Calculated properties

When an In atom (neighbours O at 2.10, 2.13, 2.17, 2.20 and 2.28 Å; nearest metal Zn at 3.08 Å; 5.01 Å from the defect) at an O vacancy (charge +1; the missing O was bonded to 2 In and 1 Ga; nearest metals In at 1.7 Å, Ga at 1.9 Å, In at 2.3 Å, Ga at 3.7 Å and Ga at 3.7 Å) in amorphous InGaZnO4 is calculated with HSE06 on r2SCAN geometries (remark: not checked against measurements; a learned potential made the glass; this method's Ga and In couplings were 30 to 70% too small in two measured radicals; the isotropic part lacks core polarization; this form is never the stable one in HSE06), the ¹¹⁵In isotropic hyperfine coupling constant is 52.8 MHz, the principal value of A(¹¹⁵In) with the smallest magnitude is 50.8 MHz, the ¹¹⁵In hyperfine interaction along the principal axis of second-strongest coupling is 50.9 MHz and the principal value of A(¹¹⁵In) with the largest magnitude is 56.5 MHz.